At the hybrid DFT (HSE06) level, a vacant oxygen site near the boundary between the HfO<sub>2</sub> overlayer and gallium-terminated GaAs(001) (4.4 Å into the amorphous HfO2 from interface 2, the lower cation-terminated (001) face of GaAs against HfO2, at a site bonded to 3 Hf, Fermi level at the VBM of GaAs, against O2 molecules) (remark: one site in one model; a lower structure may be missing; not checked against measurements) shows a formation energy (charge +2) of 3.04 eV.
At the DFT (r2SCAN) level, interstitial F in amorphous In-Ga-Zn oxide (In:Ga:Zn = 10:1:1) (at a site where it rests at charge -1 as a fluoride ion, with F bonded to In at 2.04 Å, In at 2.08 Å, Fermi level at the conduction band minimum, against ½F2) (remark: a learned potential made the glass; not checked against measurements; one site in one model) shows a formation energy (charge -1) of -3.05 eV.
According to DD-PBE0, N occupying the oxygen site in a-InGaZnO<sub>4</sub> cooled from the melt at 270 K/ps (at an O site originally bonded to Ga at 1.87 Å, Ga at 1.92 Å, In at 2.18 Å, Zn at 2.22 Å, Fermi level at the conduction band minimum, against ½N2 and ½O2) (remark: a learned potential made the glass; not checked against measurements, and a related check on crystals missed; one site in one model; may include the glass's own relaxation; includes a lasting rearrangement of the glass) has a formation energy (charge -1) of 3.10 eV.
According to rev-vdW-DF2, C<sub>2</sub>H<sub>5</sub>(ad) on a Ru(0001) slab preloaded with 1.9 C5H4Et groups per nm² (1.59 nm² cell) (remark: this method missed its lab check on clean surfaces) has a formation energy (against CH4(g) and H2(g)) of 1.10 eV.
At the RPBE//rev-vdW-DF2 level, COOH* on hfac-precovered Rh(111) (1.3 hfac/nm²) (1.57 nm² cell, hfac: hexafluoroacetylacetonate) (remark: the same calculation in rev-vdW-DF2 missed its lab check on clean surfaces) shows a formation energy (against H2O(g), CH4(g) and H2(g)) of 2.00 eV.
At the DFT (r2SCAN) level, interstitial O near the interfaces of the ZrO<sub>2</sub>/SiO<sub>2</sub>/Si(001) structure (2.3 Å into the amorphous SiO2 from interface 3, the second interface of SiO2 with ZrO2, bonded to 1 O + 1 Si at charge 0, Fermi level at the VBM of Si, against O2 molecules) (remark: one site in one model; not checked against measurements) shows a formation energy (charge 0) of 0.54 eV.
According to DD-PBE0, Cl_i in a-In-Ga-Zn-O (In:Ga:Zn = 3:2:1) (at a site where it rests at charge -1 as a chloride ion, with Cl bonded to In at 2.48 Å, In at 2.60 Å, In at 2.77 Å, Fermi level at the conduction band minimum, against ½Cl2) (remark: a learned potential made the glass; not checked against measurements; one site in one model) has a formation energy (charge -1) of -0.89 eV.
According to r2SCAN+rVV10//rev-vdW-DF2, atomic H adsorbed on Al/Co-terminated CoAl(110) precovered with 7.7 CH3 per nm² (0.91 nm² cell) (remark: the same calculation in rev-vdW-DF2 missed its lab check on clean surfaces; the slab's lower magnetic state isn't used) has a formation energy (against H2(g)) of -0.62 eV and a change in adsorption energy from the clean surface (positive if weaker) of 0.23 eV.
According to r2SCAN+rVV10//rev-vdW-DF2, CH<sub>3</sub>CH<sub>2</sub>CH<sub>2</sub>C adsorbate on Ni<sub>2</sub>Al<sub>3</sub>(10-11), Al-terminated (remark: the same calculation in rev-vdW-DF2 missed its lab check) has a formation energy (against CH4(g) and H2(g)) of 2.27 eV.
According to HISS, an O<sub>2</sub>_i molecule in a-In-Ga-Zn-O at an In:Ga:Zn atomic ratio of 2:1:1 (at a site beside a void where it rests at charge 0 as a triplet O2 molecule, with O bonded to In at 2.56 Å, and O bonded to no metal, Fermi level at the conduction band minimum, against O2 gas) (remark: a learned potential made the glass; not checked against measurements, and a related check on crystals missed; without dispersion; one site in one model) has a formation energy (charge 0) of 1.05 eV, a formation energy (charge -1) of -0.25 eV and a formation energy (charge -2) of -1.10 eV.
At the optB88-vdW//rev-vdW-DF2 level, CH<sub>2</sub>CH<sub>2</sub>I adsorbed on PF<sub>3</sub>-precovered Ir(111) with 2.9 PF<sub>3</sub> per nm² (1.03 nm² cell) (remark: the same calculation in rev-vdW-DF2 missed its lab check on clean surfaces) shows a formation energy (against CH4(g), HI(g) and H2(g)) of 0.53 eV and a change in adsorption energy from the clean surface (positive if weaker) of 0.13 eV.
According to DFT (r2SCAN), a Ga vacancy near the Al<sub>2</sub>O<sub>3</sub>/In<sub>0.5</sub>Ga<sub>0.5</sub>As(110) interface (9.1 Å into the In0.5Ga0.5As from interface 2, the lower (110) face of In0.5Ga0.5As against Al2O3, at a site bonded to 4 As, Fermi level at the VBM of In0.5Ga0.5As, against α-Ga) (remark: one site in one model; not checked against measurements) has a formation energy (charge -1) of 3.65 eV, a formation energy (charge -2) of 3.69 eV and a formation energy (charge -3) of 4.05 eV.
According to rev-vdW-DF2, OH adsorbed on N(CH<sub>3</sub>)<sub>2</sub>-precovered Mo(321) with 3.6 N(CH<sub>3</sub>)<sub>2</sub> per nm² (1.11 nm² cell) (remark: this method missed its lab check on clean surfaces) has a formation energy (against H2O(g) and H2(g)) of -1.51 eV and a change in adsorption energy from the clean surface (positive if weaker) of 0.30 eV.
At the hybrid DFT (HSE06) level, Al on Ga's site near the interface of pseudomorphic Al0.25Ga0.75N on GaN(0001) (3.6 Å into the GaN from interface 1, the Ga face, (0001), of GaN against Al0.25Ga0.75N, at a site bonded to 4 N, Fermi level at the VBM of GaN, against fcc Al and α-Ga) (remark: one site in one model; a hybrid's energy for a metal is a doubtful reference; not checked against measurements) shows a formation energy (charge 0) of -1.86 eV.
According to rev-vdW-DF2, adsorbed Zr(C<sub>2</sub>H<sub>5</sub>)F<sub>3</sub> on the Al-terminated ZrAl<sub>3</sub>(110) slab in the D0₂₃ structure (remark: this method missed its lab check) has a formation energy (against Zr(s), CH4(g), HF(g) and H2(g)) of -5.55 eV.
According to HISS, Si on Hf's site near the interface of Hf0.5Zr0.5O2/SiO2 on Si(001) (0.8 Å into the amorphous SiO2 from interface 2, the first interface of SiO2 with Hf0.5Zr0.5O2, at a site bonded to 5 O, Fermi level at the VBM of Si, against Si and hcp Hf) (remark: one site in one model; includes a wider rearrangement of the stack; not converged with the cell's size; a hybrid's energy for a metal is a doubtful reference; not checked against measurements) has a formation energy (charge 0) of 2.61 eV.
According to HSE06+D3(BJ), interstitial H near the interface of amorphous HfO2 on monolayer WSe2 (0.4 Å into the monolayer WSe2 from interface 2, bonded to 1 O at charge +1, bonded to 1 Hf at charge -1, Fermi level at the VBM of monolayer WSe2, against H2 molecules) (remark: one site in one model; not checked against measurements) has a formation energy (charge 0) of 1.87 eV and a formation energy (charge -1) of 2.61 eV.
According to HISS, interstitial O near the interfaces of the HfO<sub>2</sub>/SiO<sub>2</sub>/Si(110) structure (3.3 Å into the Si from interface 1, the upper (110) face of Si against SiO2, bonded to 2 Si at charge 0, Fermi level at the VBM of Si, against O2 molecules) (remark: one site in one model; not checked against measurements) has a formation energy (charge 0) of -3.11 eV.
According to rev-vdW-DF2, SiHI<sub>2</sub>/Si-terminated NbSi<sub>2</sub>(10-12) with an Cl precoverage of 9.1 nm⁻² (1.53 nm² cell) (remark: this method missed its lab check on clean surfaces; the surface itself rearranges; the layer rearranges into a higher form than its reference, and a lower one may exist; the layer has a lower arrangement that the search missed; the search may have missed a lower arrangement of the layer; may include a further rebuilding of the surface) has a formation energy (against HI(g), SiH4(g) and H2(g)) of -1.53 eV.
According to rev-vdW-DF2, AlH(CH<sub>2</sub>CHCH<sub>2</sub>) adsorbate on NiAl(100), Al-terminated (remark: this method missed its lab check; some starts fell apart, so it may be short-lived) has a formation energy (against Al(s), CH4(g) and H2(g)) of 1.28 eV.
According to hybrid DFT (HSE06), an interstitial O2 molecule in amorphous Ga-Zn oxide (Ga:Zn = 1:2) (at a site beside a void where it rests at charge 0 as a triplet O2 molecule, with O bonded to Zn at 2.46 Å, and O bonded to Zn at 2.36 Å, Fermi level at the conduction band minimum, against O2 gas) (remark: a learned potential made the glass; not checked against measurements, and a related check on crystals missed; without dispersion; one site in one model) has a formation energy (charge 0) of 0.82 eV, a formation energy (charge -1) of -0.40 eV and a formation energy (charge -2) of -1.05 eV.
At the rev-vdW-DF2 level, CHC adsorbed on Ni-terminated δ-Ni2Si(100) (axes b < a < c) precovered with 15.3 Si per nm² (1.05 nm² cell) (remark: this method missed its lab check on clean surfaces) shows a formation energy (against CH4(g) and H2(g)) of 2.91 eV and a change in adsorption energy from the clean surface (positive if weaker) of -0.33 eV.
At the rev-vdW-DF2 level, the Mo((CH<sub>3</sub>)<sub>3</sub>CN)2 adsorbate on the Si-terminated Mo<sub>5</sub>Si<sub>3</sub>(110) slab (remark: this method missed its lab check) shows a formation energy (against Mo(s), CH4(g), NH3(g) and H2(g)) of 4.30 eV.
According to hybrid DFT (HSE06), self-trapped holes (a peroxide at charge +2) in amorphous Ga-Zn oxide (Ga:Zn = 1:5) (on atoms within a few Å of an O site at the top of the valence band, originally bonded to Ga at 1.89 Å, Zn at 2.02 Å, Zn at 2.08 Å, Zn at 2.16 Å, Fermi level at the conduction band minimum, against the perfect film) (remark: a learned potential made the glass; not checked against measurements, and a related check on crystals missed; one site in one model) has a formation energy (charge +2) of 3.02 eV.